Computed values

r2SCAN on HSE06 geometries run on zinc-blende SiGe (F-43m), P on Si's site next to a vacancy of Si, an ordered alloy, charge 0, spin 1/2, about C1 symmetry (remark: the ground state is unsure) finished: sum of Ge atomic spin populations = 0.66 electrons, sum of P atomic spin populations = 0.00 electrons, sum of Si atomic spin populations = 0.34 electrons
HSE06 hybrid DFT run on β-Si3N4 (P63/m), Ge on N's site, charge -2, spin 1/2, on the N site with 3 Si at a mean 1.74 Å, about Cs symmetry (remark: this charge is never the stable one) finished: sum of Ge atomic spin populations = 0.00 electrons, sum of N atomic spin populations = 0.37 electrons, sum of Si atomic spin populations = 0.62 electrons
PBEsol on HSE06 geometries run on quartz-type GeO2, oxygen vacancy, q = +1, S = 1/2, approximately C1 symmetry (remark: this charge is never the stable one) finished: sum of Ge atomic spin populations = 0.59 electrons, sum of O atomic spin populations = 0.41 electrons
DD-PBE0 on HSE06 geometries run on c-Si, substitutional germanium complexed with hydrogen in an interstitial position, defect charge 0, electron spin 1/2, point symmetry close to C_3v (remark: this charge is never the stable one; probably depends on the cell's size) finished: sum of Ge atomic spin populations = 0.14 electrons, sum of H atomic spin populations = 0.06 electrons, sum of Si atomic spin populations = 0.81 electrons
PBEsol on HSE06 geometries run on Hf1 O4 Zr1 (Pc), germanium replacing hafnium, polar orthorhombic phase, alternating Hf/Zr (001) layers, charge state -1, S = 1/2, approximately C1 symmetry (remark: this charge is never the stable one) finished: sum of Ge atomic spin populations = 0.41 electrons, sum of Hf atomic spin populations = 0.03 electrons, sum of O atomic spin populations = 0.50 electrons, sum of Zr atomic spin populations = 0.05 electrons
r2SCAN on HSE06 geometries run on α-quartz SiO2 (P3_221), germanium replacing silicon complexed with hydrogen in an interstitial position, q = 0, S = 1/2, approximately C1 symmetry (remark: this charge is never the stable one) finished: sum of Ge atomic spin populations = 0.53 electrons, sum of H atomic spin populations = 0.00 electrons, sum of O atomic spin populations = 0.46 electrons, sum of Si atomic spin populations = 0.01 electrons
PBEsol on HSE06 geometries run on HfSiO4 (I41/amd), Ge on Hf's site, charge -1, spin 1/2, about C2v symmetry (remark: this charge is never the stable one) finished: sum of Ge atomic spin populations = 0.41 electrons, sum of Hf atomic spin populations = 0.01 electrons, sum of O atomic spin populations = 0.55 electrons, sum of Si atomic spin populations = 0.03 electrons
DD-PBE0 on HSE06 geometries run on sinoite (Si2N2O), germanium replacing silicon, q = -1, S = 1/2, approximately C1 symmetry (remark: this charge is never the stable one) finished: sum of Ge atomic spin populations = 0.44 electrons, sum of N atomic spin populations = 0.30 electrons, sum of O atomic spin populations = 0.22 electrons, sum of Si atomic spin populations = 0.05 electrons